Calculated properties

When the (100) surface of Sc3Si (Pm-3m) is calculated with RPBE, the RPBE ΔE_ads(*N) is -3.39 eV.
We ran r2SCAN+U, from the elastic constants on Mo2O3 (R-3c) and found that its vL (polycrystal) is 6.45 km/s, its shear-wave speed in the polycrystal is 2.99 km/s and its Debye temperature (TD) derived from the elastic tensor is 420 K.
We ran r2SCAN on beta-Zn3(PO4)2 and found that its net magnetization is 0.0 μB per atom.
When Pr2Sn3Bi(100) (Amm2) is calculated with r2SCAN, the surface energy per unit area is 0.8 J/m2.
We ran LDA on Ba3Ge5(100) (Cmcm) and found that its surface energy per unit area is 0.7 J/m2.
When ordered Mg0.75Cd0.25S (Cmmm) is calculated with HSE06, the calculated Eg^dir is 2.74 eV.
When Mg3Zr3N(311) (Fd-3m) is calculated with r2SCAN+rVV10, the surface energy per unit area is 1.5 J/m2.
We ran HSE06 on Y4Ti3GeO14 (R-3m) and found that its calculated energy band gap is 4.5 eV.
When CuNi9O10 (P-1) is calculated with r2SCAN, the compression modulus is 213 GPa.
When SrCu (P63/mmc) is calculated with optB86b-vdW, the volume is 30 Å3/atom.
When YRhSi (Pnma) is calculated with r2SCAN, the net magnetization is 0.0 μB per atom.
We ran a learned potential, on slabs that it relaxed and DFT didn't on alpha-CuV2O6 and found that its Wulff-averaged surface energy from slabs optimized by a machine learning interatomic potential without DFT relaxation is 0.74 J/m2, its surface area share of the dominant form in the equilibrium morphology (slabs relaxed by ML potential, not DFT) is 25 %, its flatness of the Wulff polyhedron based on surface slabs relaxed only with a machine-learned force field is 1.31, its elongation of the Wulff polyhedron based on surface slabs relaxed by a machine-learned force field instead of DFT is 1.102 and its equilibrium morphology sphericity (slabs optimised by ML potential, not by DFT) is 0.89.